First-principles data

Si vacancy near the interface of HfO2/SiO2 on Si0.75Ge0.25(001) pseudomorphically strained to Si, interface 4 (lower Si0.75Ge0.25 (001) vs SiO2), 1.6 Å into Si0.75Ge0.25, site with 4 Si bonds / DFT-HSE06 (remark: one site in one model; one charge is only metastable; the defect moves or rebonds away from this site; includes a wider rearrangement of the stack; this method missed its lab check) / vertical level above valence band of Si0.75Ge0.25 (charge +2 to +1) 0.04 eV / relaxation energy after the vertical transition (charge +2 to +1) 0.25 eV / mass-weighted displacement ΔQ between the charge states (+2/+1) 2.7 amu^½ Å